DFT results

When a single Ru adatom on the Cu(100) surface whose outermost layer is one-quarter Co is calculated with transition-state theory on PBEsol (remark: not checked against measurements; a lower route may have been missed; the added element's arrangement is assumed; the prefactor is assumed, and may be tenfold off), the single-path rate of place exchange between adatom and surface atom at 25 °C is 220 s⁻¹, the single-path rate of place exchange between adatom and surface atom at 100 °C is 25000 s⁻¹, the single-path rate of place exchange between adatom and surface atom at 250 °C is 5.8e+06 s⁻¹ and the single-path rate of place exchange between adatom and surface atom at 400 °C is 1.2e+08 s⁻¹.